DFT results

MS-B86bl gives L12 AgCu3 a density of states within about 0.2 eV of the Fermi level of 0.308 states/eV per atom.